Q: What does r²SCAN+rVV10 give for a shorted capacitor of polar (Pca21) Hf0.5Zr0.5O2 (001) between Cu(111) electrodes (8 cation planes thick, ordered alloy, fcc Cu strained to fit the film, abrupt single-domain model, polarization counted from cubic fluorite, polarized from bottom to top, with one O moved from the film's outermost layer into the electrode at the top interface, one per 79 Å², neutral cell) (remark: not checked against measurements)?
A: The Bader electron transfer from the defect to the bottom electrode atoms is 0.01, the electron donation from the defect to the top electrode (TE) atoms by Bader partitioning is -0.15, the Bader charge of the displaced O is -1.09 e and the distance of the displaced O past the first metallic plane of the electrode is 0.52 Å.

Q: What does rev-vdW-DF2 give for the band of the wag of AsH2 bonded to Ge (one mode per cell) at the reacting site after the step AsH3(g) → AsH2* + H* (at the two atoms of one dimer (bare Ge and bare Ge)) on bare Ge(001) slab with the (2×1) reconstruction (cell covering 2.6 square nanometres) (remark: the product may have lower forms)?
A: The harmonic vibrational wavenumber ν̃ is 560 cm⁻¹.

Q: What does HSE give for Hf on Zr's site next to Si on Zr's site in monoclinic ZrO2 (P21/c) (charge -1, spin 1/2, about C1 symmetry, nucleus: O with 3 Zr at 2.08 to 2.14 Å, 2.84 Å from the atom with the most spin)?
A: The ¹⁷O HFC principal value Aii (lowest in magnitude) is -34.9 MHz, the intermediate-magnitude principal value of the ¹⁷O hyperfine tensor is -35.0 MHz, the largest-magnitude principal value of the ¹⁷O hyperfine tensor is -46.4 MHz and the A_iso^core(¹⁷O) is 2.32 MHz.

Task: estimate the rev-vdW-DF2 result for an ordered monolayer of the alcohol C4H10O (R-OH → RO* + H*, R = butyl, H* on a surface anion) on bare β-Ga2O3(010) (1.46 molecules per nm², 1 per cell) (remark: this kind of calculation missed its lab check; such tilts were far too large; includes a rearrangement of the surface).
Answer: chain tilt angle from the surface normal 75 °

Q: What does r²SCAN+rVV10//rev-vdW-DF2 give for the surface reaction N(CH3)2_ads → CH3NCH2_ads + H_ads on CoSi2(110), Co/Si termination (remark: the same calculation in rev-vdW-DF2 missed its lab check)?
A: The transition-state energy relative to the adsorbed reactant is 1.14 eV.

Q: What does r²SCAN+rVV10//rev-vdW-DF2 give for the reaction Ru(dmpd)2(g) + 13 O3(g) → Ru(s) + 14 CO2(g) + 11 H2O(g) (dmpd: 2,4-dimethylpentadienyl) (remark: this method missed its lab check, putting depositions too far uphill)?
A: The ΔE_elec of reaction is -103.42 eV, the reaction free energy at 200 °C with each gas at 1 bar is -110.36 eV, the reaction free energy at 300 °C with each gas at 1 bar is -111.92 eV and the reaction free energy at 400 °C with each gas at 1 bar is -113.45 eV.

Q: What does harmonic transition-state theory on RPBE//rev-vdW-DF2 give for the reaction Al(C2H5)2(Cp)* → Al(C2H5)2* + (Cp)* on Al/Rh-terminated RhAl(110) (remark: an adsorbate's ring lies on the surface, and has nearly left its metal)?
A: The lg(k_fwd/s⁻¹) at 200 °C is 8.9, the lg(k_fwd/s⁻¹) at 300 °C is 9.9 and the lg(k_fwd/s⁻¹) at 400 °C is 10.6.

Task: estimate the RPBE result for a cluster of 2 Sb atoms on the bare RuAl(110) surface (minimum-energy configuration found, non-reacted with the surface) (remark: the same calculation in r2SCAN+rVV10 missed its lab check).
Answer: energy gain per atom on clustering of isolated adatoms (positive if clustering is favorable) 0.02 eV, ΔE for detaching one adatom to infinite separation on the surface 0.04 eV and average binding energy per atom of the supported cluster, free-atom reference (positive = bound) 3.61 eV

Task: estimate the DD-r²SCAN + one-dimensional multiphonon theory with HSE06 coupling result for interstitial oxygen (O_i) in A-type lanthanum(III) oxide (spin magnetic moments of 1 and 0 μB in charge states +1 and 0, respectively) (remark: one charge is never the lowest (negative U); the host also self-traps holes; from an extrapolated curve; other routes probably dominate; such values missed their lab check badly, and real capture can be far faster).
Answer: hole capture cross section by direct multiphonon emission at 300 K for the defect in charge state 0 7e-18 cm²

Task: estimate the RPBE//rev-vdW-DF2 result for CH3OH* → CH2OH* + H* on Rh(211) at a MeCp precoverage of 1.7 nm⁻² (1.78 nm² of surface per periodic cell) (remark: the layer has a lower arrangement that the search missed; the clean surface's cell may differ in width).
Answer: transition-state energy relative to that on the clean surface, both referenced to the gas phase 0.12 eV

Q: What does TASK on r²SCAN geometries give for In2O3 (cubic, Ia-3) with a substitutional Mo content of 9.5×10²⁰/cm³ (3.12% of In lattice sites) (neutral dopant in a periodic supercell, site coordinated by 6 O, undoped r2SCAN lattice parameters, site symmetry -3, without SOC) (remark: not checked against measurements; another form is close in energy, and other methods may prefer it)?
A: The total magnetic moment per dopant is 2.97 μ_B, the local magnetic moment of Mo is 2.60 μ_B and the magnetic moment μNN on the neighbors of Mo is -0.11 μ_B.

Q: What does r²SCAN+rVV10 give for SnS2 (tin(IV) sulfide) (P-3m1) (1T, (0001)[-1100] shear, other stresses relaxed) (remark: the indices depend on the axes' setting, which may be turned 180° about c from the usual one)?
A: The stored elastic energy under 1.4% shear deformation is 0.1 meV per atom, the stored elastic energy under 3.5% shear deformation is 0.9 meV per atom, the stored elastic energy under 7% shear deformation is 3.6 meV per atom, the stored elastic energy under 8.8% shear deformation is 5.6 meV per atom, the stored elastic energy under 10.5% shear deformation is 7.8 meV per atom and the stored elastic energy under 12.2% shear deformation is 10.0 meV per atom.